At the DFT (r2SCAN) level, BeSn2Si2O7 (P-421m) shows a clamped-ion permittivity ε∞ computed with the r2SCAN functional of 3.99.

According to DFT (r2SCAN), CsNa2Th4Mg6P6N4F (I4/mmm) has a weighted surface energy γ̄ (Wulff shape) of 0.38 J m-2, a relative area of the most exposed facet family in the Wulff construction of 70 %, a particle flatness (Wulff model) of 5.97, a Wulff shape elongation of 1, a sphericity of the Wulff shape of 0.57 and a ΔEf (5 nm particle) of -1.313 eV atom⁻¹.

At the DFT (r2SCAN) level, cubic zirconium titanium nitride (Zr2Ti6N7) (Fm-3m) shows a cell volume per atom of 11.0 Å3/atom.

According to DFT (r2SCAN), YB3O6 (P1) has a shear modulus μ of 29 GPa and a modulus of elasticity of 74 GPa.